DFT results

Compound  Symmetry  Method  Result  experimental value
TiSi4C5  R3m  MACE-MPA-0 (machine-learned potential)  elastic constant C44 95.41 GPa; polycrystalline Poisson's ratio ν (Hill average) 0.260; polycrystalline P-wave velocity 10.38 km/s; isotropic aggregate V_S 5.913 km/s; Debye temperature derived from elastic moduli 876.9 K  -
kesterite Cu2ZnSiS4  I-4  HSE06 hybrid DFT  calculated lowest direct band-gap energy E_dir 2.985 eV  Cu2ZnSiS4 (wurtz-stannite, Pmn21): smallest direct gap = 3.48 eV (single crystal, E parallel to c, extrapolated to 0 K, piezoreflectance)